{"compound": "monoclinic Ga2SiTe5", "space_group": "C2/m", "method": "r2SCAN+rVV10", "volume [Å³ per atom]": 32.9}
{"compound": "Li10Fe6V(PO4)8", "space_group": "P1", "method": "r2SCAN+U", "shear modulus [GPa]": 47, "Young's modulus [GPa]": 120}
{"compound": "MnAuSb", "space_group": "F-43m", "method": "r2SCAN+rVV10", "energy of formation [eV per atom]": -0.18}
{"compound": "tetragonal iron niobium oxide (FeNb11O12)", "space_group": "I4/mmm", "method": "r2SCAN", "energy of formation [eV per atom]": -2.14}
{"compound": "BaSr2Mn4Cd2As4", "space_group": "I4/mmm", "method": "r2SCAN", "bulk modulus [GPa]": 44}
{"compound": "Sc2Fe", "space_group": "P-1", "system": "(01-2) surface", "method": "r2SCAN", "work function [eV]": 3.04}
{"compound": "trigonal NiSc2SbO6", "space_group": "P-31m", "method": "r2SCAN+U+rVV10", "volume [Å³ per atom]": 12.2}
{"compound": "AgAsSe3", "space_group": "Cmce", "method": "r2SCAN+rVV10", "volume [Å³ per atom]": 26.3}